Calculated properties

Formula; Space group; Case; Method; Remark; Highest Γ-point phonon frequency [cm^-1]
AlAs6In6Sb; #160; -; PET-MAD-S 1.6 (machine-learned potential); without LO-TO splitting; 323
SeSi2TeZr2; #99; -; r2SCAN meta-GGA; without LO-TO splitting; 340
At3Ba4H4I; #107; -; DFT (PBEsol); without LO-TO splitting; 812
HgMg3S3Se; #8; -; DFT (PBEsol); without LO-TO splitting; 341
HgPb4S3Se2; #107; -; DFT (PBEsol); without LO-TO splitting; 195
Hg4S3Te; #160; lattice fixed to that of Cd4S3Te; r2SCAN meta-GGA; without LO-TO splitting; 280
Cl4Fr2Ge; #139; -; BLYP+SOC; without LO-TO splitting; 164
Ca3Hg2P4; C2/m; -; r2SCAN meta-GGA; without LO-TO splitting; 415
InSiP; R3m; -; DFT (PBEsol); without LO-TO splitting; 461
Mo4Nb3Ta; #47; -; DFT (PBEsol); without LO-TO splitting; 256
BaLiSn; #194; -; vdW-DF-C09; without LO-TO splitting; 307
AuBi2Ga; #160; under an applied pressure of 3 GPa; r2SCAN meta-GGA; without LO-TO splitting; 186
BaZnGe; P63/mmc; +0.8% biaxial strain in the (0001) plane; MACE-MPA-0 (machine-learned potential); without LO-TO splitting; 152
BaCuZnIn; R3m; -; DFT (PBEsol); without LO-TO splitting; 180
RbKO; P42/mmc; -; DFT (PBEsol); without LO-TO splitting; 289
GeHf2O8Pb; #35; -; r2SCAN meta-GGA; without LO-TO splitting; 780